Simulation summary

1. LaYAlGaO6 (R3), +3% isotropic strain within the (0001) plane: PBE hole effective mass mh* harmonically averaged over directions 1.074 m_0, strain energy 23.26 meV/atom, average in-plane stress (tensile positive) 10.76 GPa
2. Ba4Hf2ZrTiO12 (I4mm), -1% strain applied along the [100] axis: PBEsol (remark: doubtful) hole effective mass mh* harmonically averaged over directions 1.241 m_0
3. ScBN2 (Pna21): PBEsol hole effective mass mh* harmonically averaged over directions 1.622 m_0
4. Pb2SSe (P21/m), +1.2% strain applied along the [001] axis: PBE hole effective mass mh* harmonically averaged over directions 0.140 m_0, strain energy 0.616 meV/atom, σ_uniaxial (tensile > 0) 0.601 GPa
5. YSc2InN4 (I4/mmm), uniaxial strain ∥ [110]: -2.4%, transverse dimensions constant: PBEsol (remark: doubtful) hole effective mass mh* harmonically averaged over directions 0.454 m_0
6. Ba2ZrSnO6 (C2/m), constrained to the Pb2ZrSnO6 lattice: PBE hole effective mass mh* harmonically averaged over directions 1.120 m_0
7. Sc3TaO7 (C2221): PBEsol (remark: doubtful) hole effective mass mh* harmonically averaged over directions 1.951 m_0
8. Sr2PtSO6 (I4/m): PBE hole effective mass mh* harmonically averaged over directions 1.770 m_0, G_Hill 42.61 GPa, Young's modulus (Voigt–Reuss–Hill average) 114.9 GPa, elastic constant C11 238.3 GPa, elastic constant C12 87.49 GPa
9. InGaO3 (R3c), +3% strain applied along the [0001] axis: r2SCAN (remark: doubtful) hole effective mass mh* harmonically averaged over directions 1.487 m_0
10. W2SSe3, isolated sheet, +3% in-plane uniaxial strain perpendicular to the shortest lattice vector: PW91 (remark: doubtful) hole effective mass mh* harmonically averaged over directions 0.422 m_0
11. Ba2ZrPbO6 (P4/mmm): PBEsol (remark: doubtful) hole effective mass mh* harmonically averaged over directions 1.176 m_0
12. GaAl3P3As (R3m), -1.2% strain applied along the [0001] axis: r²SCAN+D3(BJ) hole effective mass mh* harmonically averaged over directions 0.318 m_0